First-principles data

HSE run on monoclinic BiBa2SbO6 (Cm) finished: theoretical band gap = 1.29 eV
r²SCAN run on tetragonal KRbH2I4 (I422), I422 order with 100% unlike pairs finished: theoretical band gap = 4.23 eV
DFT-LDA run on monoclinic sodium pyrosilicate (Na6Si2O7) (P2/c), -1% biaxial strain in the (001) plane finished: theoretical band gap = 3.23 eV
r²SCAN run on rhombohedral Ge3Bi2Te6 (R-3m) finished: theoretical band gap = 0.71 eV [lab value: band gap 0.24 eV (0 K)]
DFT-LDA run on Pt2SnSi (P21/m), on the lattice of Pt2GaSi finished: theoretical band gap = 0.00 eV
rev-vdW-DF2 run on monoclinic SnCd2S3 (C2/c) finished: theoretical band gap = 0.00 eV
DD-r²SCANH run on CsLiZrF6 (P-31c) finished: theoretical band gap = 12.69 eV
HSEsol run on MgGa6Al (P4/mmm) finished: theoretical band gap = 0.00 eV
rev-vdW-DF2 run on cubic rhenium ditelluride (ReTe2) (Pa-3) finished: theoretical band gap = 0.00 eV
HSE03 run on rhombohedral AlCu4Ni2 (R3m), -2.4% biaxial strain in the (0001) plane finished: theoretical band gap = 0.00 eV
GGA-PBEsol run on InAl4P4Sb (R3m), +3% biaxial strain in the (0001) plane, other dimensions held finished: theoretical band gap = 0.48 eV
PBEsol+DMFT run on trigonal Sn3V2Se10 (P-3m1), at 8 GPa finished: theoretical band gap = 0.00 eV